With r2SCAN, we obtain for PtNi5Si3 (space group Amm2) (remark: doubtful: it relaxed to a cell whose proportions differ from the given one's by over 8%) a near-Fermi-level density of states (DOS, window half-width ≈ 0.2 eV) of 0.227 states/eV per atom.